First-principles data

r2SCAN ΔSCF on r2SCAN+rVV10 geometries run on β-Si3N4(0001) termination carrying 6.0 OH + 6.0 NH per nm², surface O atom (bonded to H and Si, and to In of the adsorbate; donating an H bond to N; level with the adsorbate-free surface's top heavy atom) beside intact adsorbed InMe3, coverage 0.67 per nm² (remark: its lab check passed, but had no case like this; the surface is metastable, as it has a lower form) finished: EB(O 1s) (adsorbate-free surface E_vac = 0, calibrated to one experimental line) = 538.06 eV
PBEsol ΔSCF on r2SCAN+rVV10 geometries run on hydroxylated m-HfO2(-111) with 2.3 terminal OH, 2.3 bridging OH and 2.3 H2O per nm², O atom (bonded to Mo, and to Hf of the surface) of intact adsorbed MoO2Cl2, coverage 0.76 per nm² (remark: not checked against measurements; a bond of the surface opens) finished: O 1s binding energy shift relative to O bonded to Mo in gas-phase MoO2Cl2 = -2.69 eV
r2SCAN+rVV10 run on initially adsorbate-free monoclinic ZrO2(001) (restructured, HF uptake of 5.6 molecules nm⁻²), 1.07 nm² cell (remark: a rebuilt layer, which a real surface needn't reach; from a provisional projection) finished: mean F-Zr ICOHP for added F bonded to 2 Zr = -3.49 eV, mean fluorine–zirconium bond order (ICOBI) for added fluorine bound to 2 Zr = 0.38
transition-state theory with Eckart tunneling on ωB97M-V//ωB97X-D3(BJ) run on gas-phase reaction MoCp2 + SiH3NHSiH3 → MoH(N(SiH3)2)Cp2, second reactant: a molecular model of an imide bridge; surface modeled: silicon nitride (remark: not checked against measurements; needs a change of spin, so may be far slower; another path, which needs no crossing of spins, may set the rate) finished: log10(k∞/k_coll) at 100 °C on the singlet surface = -14.4, log10(k∞/k_coll) at 200 °C on the singlet surface = -12.8, log10(k∞/k_coll) at 300 °C on the singlet surface = -11.7, log10(k∞/k_coll) at 400 °C on the singlet surface = -10.9